When SmCo₂Al₃ (No. 191) (+0.5% (0001) biaxial strain) is calculated with WC, the computed bandgap energy is 0.0 eV.